Calculated properties

r2SCAN+rVV10 shifted to the HSE06 gap predicts that C2H6N4S (space group P-1) has a direct absorption onset at α = 1 μm⁻¹ of 5.70 eV, a computed excess of the optical onset over the energy gap of 0.09 eV, a direct absorption onset at α = 10 μm⁻¹ of 6.00 eV, an α_dir(589 nm) of 0.00 per μm and a theoretical maximum power conversion efficiency of a 0.5 μm thick solar cell from direct absorption of 0.0 %.
r2SCAN shifted to the HSE06 gap predicts that Gd3YO6 (space group Cmc21, no. 36) has a direct absorption onset at α = 1 μm⁻¹ of 5.60 eV, a computed excess of the optical onset over the energy gap of 0.30 eV, a direct absorption onset at α = 10 μm⁻¹ of 5.96 eV, an α_dir(589 nm) of 0.00 per μm and a theoretical maximum power conversion efficiency of a 0.5 μm thick solar cell from direct absorption of 0.0 %.
r2SCAN shifted to the HSE06 gap gives Ba2Sr(BO3)2 (space group R-3m, no. 166) a direct absorption onset at α = 1 μm⁻¹ of 6.12 eV, a computed excess of the optical onset over the energy gap of 0.90 eV, a direct absorption onset at α = 10 μm⁻¹ of 6.94 eV, an α_dir(589 nm) of 0.00 per μm and a theoretical maximum power conversion efficiency of a 0.5 μm thick solar cell from direct absorption of 0.0 %.
r2SCAN+U+rVV10 shifted to the HSE06 gap predicts that TlBiNiCl6 (space group P312) has a direct absorption onset at α = 1 μm⁻¹ of 3.74 eV, a computed excess of the optical onset over the energy gap of 0.12 eV, a direct absorption onset at α = 10 μm⁻¹ of 4.80 eV, an α_dir(589 nm) of 0.00 per μm and a theoretical maximum power conversion efficiency of a 0.5 μm thick solar cell from direct absorption of 0.4 %.
r2SCAN+rVV10 shifted to the HSE06 gap predicts that C17H12N2O4 (space group P-1) has a direct absorption onset at α = 1 μm⁻¹ of 2.84 eV, a computed excess of the optical onset over the energy gap of 0.08 eV, a direct absorption onset at α = 10 μm⁻¹ of 3.89 eV, an α_dir(589 nm) of 0.00 per μm and a theoretical maximum power conversion efficiency of a 0.5 μm thick solar cell from direct absorption of 3.9 %.
r2SCAN+U+rVV10 shifted to the HSE06 gap gives Mo3SCl7 (space group Cm) a direct absorption onset at α = 1 μm⁻¹ of 2.99 eV, a computed excess of the optical onset over the energy gap of 0.10 eV, a direct absorption onset at α = 10 μm⁻¹ of 3.63 eV, an α_dir(589 nm) of 0.00 per μm and a theoretical maximum power conversion efficiency of a 0.5 μm thick solar cell from direct absorption of 4.5 %.
r2SCAN+rVV10 shifted to the HSE06 gap predicts that (NH4)2SrFe(CN)6·2H2O (space group C2/c) has a direct absorption onset at α = 1 μm⁻¹ of 6.03 eV, a computed excess of the optical onset over the energy gap of 0.15 eV, a direct absorption onset at α = 10 μm⁻¹ of 6.10 eV, an α_dir(589 nm) of 0.00 per μm and a theoretical maximum power conversion efficiency of a 0.5 μm thick solar cell from direct absorption of 0.0 %.
r2SCAN+rVV10 shifted to the HSE06 gap gives CH6N6O (space group P21/c, no. 14) a direct absorption onset at α = 1 μm⁻¹ of 5.45 eV, a computed excess of the optical onset over the energy gap of 0.12 eV, a direct absorption onset at α = 10 μm⁻¹ of 5.45 eV, an α_dir(589 nm) of 0.00 per μm and a theoretical maximum power conversion efficiency of a 0.5 μm thick solar cell from direct absorption of 0.0 %.
r2SCAN shifted to the HSE06 gap predicts that Ca4MgSi2N6 (space group Fddd, no. 70) has a direct absorption onset at α = 1 μm⁻¹ of 4.07 eV, a computed excess of the optical onset over the energy gap of 0.43 eV, a direct absorption onset at α = 10 μm⁻¹ of 4.36 eV, an α_dir(589 nm) of 0.00 per μm and a theoretical maximum power conversion efficiency of a 0.5 μm thick solar cell from direct absorption of 0.0 %.
r2SCAN+rVV10 shifted to the HSE06 gap predicts that H2TeCl6 (space group C2/c, no. 15) has a direct absorption onset at α = 1 μm⁻¹ of 3.80 eV, a computed excess of the optical onset over the energy gap of 0.00 eV, a direct absorption onset at α = 10 μm⁻¹ of 3.94 eV, an α_dir(589 nm) of 0.00 per μm and a theoretical maximum power conversion efficiency of a 0.5 μm thick solar cell from direct absorption of 0.3 %.
r2SCAN+rVV10 shifted to the HSE06 gap predicts that C32H26CoF6N2O6 (space group P-1, no. 2) has a direct absorption onset at α = 1 μm⁻¹ of 3.67 eV, a computed excess of the optical onset over the energy gap of 0.38 eV, a direct absorption onset at α = 10 μm⁻¹ of 3.71 eV, an α_dir(589 nm) of 0.00 per μm and a theoretical maximum power conversion efficiency of a 0.5 μm thick solar cell from direct absorption of 0.9 %.
r2SCAN+rVV10 shifted to the HSE06 gap predicts that Na2UO2Cl4 (space group C2/m, no. 12) has a direct absorption onset at α = 1 μm⁻¹ of 4.26 eV, a computed excess of the optical onset over the energy gap of 0.17 eV, a direct absorption onset at α = 10 μm⁻¹ of 4.35 eV, an α_dir(589 nm) of 0.00 per μm and a theoretical maximum power conversion efficiency of a 0.5 μm thick solar cell from direct absorption of 0.0 %.
r2SCAN+rVV10 shifted to the HSE06 gap gives CsIn2PuCl6 (space group P1, no. 1) a direct absorption onset at α = 1 μm⁻¹ of 3.96 eV, a computed excess of the optical onset over the energy gap of 0.81 eV, a direct absorption onset at α = 10 μm⁻¹ of 5.69 eV, an α_dir(589 nm) of 0.00 per μm and a theoretical maximum power conversion efficiency of a 0.5 μm thick solar cell from direct absorption of 0.5 %.
r2SCAN+rVV10 shifted to the HSE06 gap gives AgTaO(SeO3)2 (space group Cmcm, no. 63) a direct absorption onset at α = 1 μm⁻¹ of 3.75 eV, a computed excess of the optical onset over the energy gap of 0.05 eV, a direct absorption onset at α = 10 μm⁻¹ of 5.08 eV, an α_dir(589 nm) of 0.00 per μm and a theoretical maximum power conversion efficiency of a 0.5 μm thick solar cell from direct absorption of 0.4 %.
r2SCAN+rVV10 shifted to the HSE06 gap gives C14H4Br10 (space group P-1, no. 2) a direct absorption onset at α = 1 μm⁻¹ of 4.08 eV, a computed excess of the optical onset over the energy gap of 0.61 eV, a direct absorption onset at α = 10 μm⁻¹ of 4.58 eV, an α_dir(589 nm) of 0.00 per μm and a theoretical maximum power conversion efficiency of a 0.5 μm thick solar cell from direct absorption of 0.1 %.
r2SCAN shifted to the HSE06 gap predicts that LiTl(CO3)2 (space group R-3) has a direct absorption onset at α = 1 μm⁻¹ of 4.37 eV, a computed excess of the optical onset over the energy gap of 0.92 eV, a direct absorption onset at α = 10 μm⁻¹ of 4.43 eV, an α_dir(589 nm) of 0.00 per μm and a theoretical maximum power conversion efficiency of a 0.5 μm thick solar cell from direct absorption of 0.0 %.
r2SCAN+rVV10 shifted to the HSE06 gap predicts that SnBr4·5H2O (space group C2/c, no. 15) has a direct absorption onset at α = 1 μm⁻¹ of 3.66 eV, a computed excess of the optical onset over the energy gap of 0.10 eV, a direct absorption onset at α = 10 μm⁻¹ of 4.19 eV, an α_dir(589 nm) of 0.00 per μm and a theoretical maximum power conversion efficiency of a 0.5 μm thick solar cell from direct absorption of 0.7 %.
r2SCAN+U shifted to the HSE06 gap predicts that dibarium ferrite (Ba2Fe2O5) (space group Imma, no. 74) has a direct absorption onset at α = 1 μm⁻¹ of 3.52 eV, a computed excess of the optical onset over the energy gap of 0.35 eV, a direct absorption onset at α = 10 μm⁻¹ of 3.79 eV, an α_dir(589 nm) of 0.00 per μm and a theoretical maximum power conversion efficiency of a 0.5 μm thick solar cell from direct absorption of 1.3 %.
r2SCAN+rVV10 shifted to the HSE06 gap predicts that C4H11NO3S (space group P21/c) has a direct absorption onset at α = 1 μm⁻¹ of 7.89 eV, a computed excess of the optical onset over the energy gap of 0.38 eV, a direct absorption onset at α = 10 μm⁻¹ of 8.66 eV, an α_dir(589 nm) of 0.00 per μm and a theoretical maximum power conversion efficiency of a 0.5 μm thick solar cell from direct absorption of 0.0 %.
r2SCAN shifted to the HSE06 gap gives Nb5O12F (space group Pmma, no. 51) a direct absorption onset at α = 1 μm⁻¹ of 3.92 eV, a computed excess of the optical onset over the energy gap of 0.83 eV, a direct absorption onset at α = 10 μm⁻¹ of 4.07 eV, an α_dir(589 nm) of 0.00 per μm and a theoretical maximum power conversion efficiency of a 0.5 μm thick solar cell from direct absorption of 0.1 %.
r2SCAN shifted to the HSE06 gap predicts that CrThO4(IO3)2 (space group P212121, no. 19) has a direct absorption onset at α = 1 μm⁻¹ of 4.00 eV, a computed excess of the optical onset over the energy gap of 0.05 eV, a direct absorption onset at α = 10 μm⁻¹ of 4.11 eV, an α_dir(589 nm) of 0.00 per μm and a theoretical maximum power conversion efficiency of a 0.5 μm thick solar cell from direct absorption of 0.0 %.
r2SCAN+U shifted to the HSE06 gap gives Li4Mn3Fe(BO3)4 (space group P1, no. 1) a direct absorption onset at α = 1 μm⁻¹ of 5.00 eV, a computed excess of the optical onset over the energy gap of 1.11 eV, a direct absorption onset at α = 10 μm⁻¹ of 6.15 eV, an α_dir(589 nm) of 0.00 per μm and a theoretical maximum power conversion efficiency of a 0.5 μm thick solar cell from direct absorption of 0.0 %.
r2SCAN shifted to the HSE06 gap predicts that Cs2HfTe3O12 (space group R-3m) has a direct absorption onset at α = 1 μm⁻¹ of 4.05 eV, a computed excess of the optical onset over the energy gap of 0.67 eV, a direct absorption onset at α = 10 μm⁻¹ of 4.66 eV, an α_dir(589 nm) of 0.00 per μm and a theoretical maximum power conversion efficiency of a 0.5 μm thick solar cell from direct absorption of 0.0 %.
r2SCAN shifted to the HSE06 gap predicts that LiAgSnCl6 (space group P-31c, no. 163) has a direct absorption onset at α = 1 μm⁻¹ of 3.42 eV, a computed excess of the optical onset over the energy gap of 0.46 eV, a direct absorption onset at α = 10 μm⁻¹ of 3.53 eV, an α_dir(589 nm) of 0.00 per μm and a theoretical maximum power conversion efficiency of a 0.5 μm thick solar cell from direct absorption of 1.8 %.